r2SCAN ΔSCF on r2SCAN+rVV10 geometries predicts that a surface Si atom (bonded to 4 Ti and 3 Si, and to Zn of the adsorbate; level with the adsorbate-free surface's top heavy atom; one of 2 alike) beside intact adsorbed ZnMe2 on clean C54-TiSi2(001) (adsorbed at a surface density of 0.64 × 10¹⁴ per cm²) (remark: its lab check passed, but had no case like this; the thin slab distorts; the surface is metastable, as it has a lower form) has a Si 2p3/2 BE (vs. E_F, one-point calibration to experiment) of 98.96 eV, a Si 2p3/2 CLS relative to the substrate component of -0.01 eV, an initial-state term of ΔE_B(Si 2p3/2) relative to the substrate line of 0.10 eV and a final-state term of ΔE_B(Si 2p3/2) relative to the substrate peak of -0.11 eV.
PBEsol ΔSCF on r2SCAN+rVV10 geometries gives a surface Si atom (bonded to 3 Si, and to O of the adsorbate; 2.1 Å below the adsorbate-free surface's top heavy atom) beside reacted MoO2Cl2 (turned into BrCl2MoO2 (with Br from the slab, on Si)) on Si(100)-(2×1) with the dangling bond of every dimer atom saturated by one Br (adsorbed at a surface density of 0.85 × 10¹⁴ per cm²) (remark: its lab check passed, but had no case like this; other products may be lower) a Si 2p3/2 core-level binding energy (CLBE, from the surface's pre-adsorption vacuum level, aligned to one measured peak) of 105.45 eV and a Si 2p3/2 CLS relative to the substrate component of 0.70 eV.
HSE06 ΔSCF on r2SCAN+rVV10 geometries predicts that a Si atom (bonded to O and 3 C) of intact adsorbed SiMe3(OMe) on bare (101) surface of anatase TiO2 (adsorbed at a surface density of 0.86 × 10¹⁴ per cm²) (remark: its lab check passed, but had no case like this) has a Si 2p3/2 core-level binding energy (CLBE, from the surface's pre-adsorption vacuum level, aligned to one measured peak) of 106.80 eV.
HSE06 ΔSCF on r2SCAN+rVV10 geometries predicts that a surface Si atom (bonded to 2 Si and Ge, and to C of the adsorbate; 0.6 Å below the adsorbate-free surface's top heavy atom) beside intact adsorbed Ru(EtCp)2 on clean Si0.5Ge0.5(100)-p(2×2) with buckled dimers (adsorbed at a surface density of 0.82 × 10¹⁴ per cm²) (remark: its lab check passed, but had no case like this; one random arrangement of the alloy; partly dissociated, with a bond stretched by over 18%) has a Si 2p3/2 core-level binding energy (CLBE, from the surface's pre-adsorption vacuum level, aligned to one measured peak) of 104.43 eV and a Si 2p3/2 CLS relative to the substrate component of 0.20 eV.
RPBE ΔSCF on r2SCAN+rVV10 geometries gives a Si atom (bonded to 3 C and Cl) of intact adsorbed SiMe3Cl on pristine Cu(100) (adsorbed at a surface density of 0.99 × 10¹⁴ per cm²) (remark: its lab check passed, but had no case like this; the hole is probably overscreened in this small cell) a Si 2p3/2 BE (vs. E_F, one-point calibration to experiment) of 101.54 eV.
r2SCAN ΔSCF on r2SCAN+rVV10 geometries gives a Si atom (in a molecule with no bond to the surface; bonded to O and 3 C) of intact adsorbed SiMe3(OH) on OH-terminated amorphous SiO2 (4.1 OH nm⁻²) (adsorbed at a surface density of 0.69 × 10¹⁴ per cm²) (remark: its lab check passed, but had no case like this; one small patch, and a learned potential made the glass; the surface is metastable, as it has a lower form) a Si 2p3/2 core-level binding energy (CLBE, from the surface's pre-adsorption vacuum level, aligned to one measured peak) of 106.19 eV, a Si 2p3/2 CLS relative to the substrate component of -2.67 eV, an initial-state term of ΔE_B(Si 2p3/2) relative to the substrate line of -2.51 eV and a final-state term of ΔE_B(Si 2p3/2) relative to the substrate peak of -0.16 eV.
PBEsol ΔSCF on r2SCAN+rVV10 geometries predicts that a surface Si atom (bonded to 3 N, and to O of the adsorbate; 0.2 Å above the adsorbate-free surface's top heavy atom) beside intact adsorbed MeOH on bare β-Si3N4(10-10) (coverage 0.76 per nm²) (remark: its lab check passed, but had no case like this) has a Si 2p3/2 core-level binding energy (CLBE, from the surface's pre-adsorption vacuum level, aligned to one measured peak) of 108.27 eV and a Si 2p3/2 CLS relative to the substrate component of 1.00 eV.
PBEsol ΔSCF on r2SCAN+rVV10 geometries predicts that a Si atom (in C8H20N2Si; bonded to 2 N, and to 2 Ir of the surface) of reacted SiH2(NEt2)2 (split into C8H20N2Si (on Ir) and 2 × H (on Ir)) on pristine Ir(111) (adsorbed at a surface density of 0.63 × 10¹⁴ per cm²) (remark: its lab check passed, but had no case like this; other products may be lower) has a Si 2p3/2 BE (vs. E_F, one-point calibration to experiment) of 100.31 eV.